Calculated properties

DFT (r2SCAN) run on TaCuAl in Cmcm, no spin finished: volumetric mass density = 10.50 g cm⁻³, E_coh = 5.48 eV per atom, density of states at the Fermi level = 0.394 per eV per atom
r2SCAN+rVV10 run on ordered Ge0.4Si0.6Se in C222 finished: volumetric mass density = 3.99 g cm⁻³, energy relative to competing phases = 37 meV per atom, E_coh = 3.95 eV per atom, density of states at the Fermi level = 0.01 per eV per atom
DFT (r2SCAN) run on GaNbO3 in P2_1/c finished: volumetric mass density = 5.71 g cm⁻³, energy relative to competing phases = 111 meV per atom, E_coh = 5.83 eV per atom
DFT (r2SCAN) run on Al2B5 in P-3m1 finished: volumetric mass density = 2.92 g cm⁻³, energy relative to competing phases = 28 meV per atom, E_coh = 5.48 eV per atom, density of states at the Fermi level = 0.13 per eV per atom